First-principles data

antimony(III) phosphate (SbPO$_4$) (P2$_1$/m, No. 11) by r2SCAN+rVV10, calibrated => isomer shift of ¹²¹Sb -6.80 mm/s